When a phosphorus-for-selenium substitution in sphalerite ZnSe (1E20 defects/cc, defect charge -1, free-carrier scattering off) is calculated with HSE06 (partly with r2SCAN force constants) + T-matrix and Boltzmann transport (remark: the same calculation in r2SCAN missed its lab check on dopants that give free carriers), the mean rate of pure mass-difference scattering of phonons by defects at 0.5 THz is 0.0096 ns⁻¹, the mean rate of pure mass-difference scattering of phonons by defects at 1 THz is 0.17 ns⁻¹, the mean rate of pure mass-difference scattering of phonons by defects at 1.5 THz is 1.1 ns⁻¹, the mean rate of pure mass-difference scattering of phonons by defects at 2 THz is 5.1 ns⁻¹ and the mean rate of pure mass-difference scattering of phonons by defects at 3 THz is 13 ns⁻¹.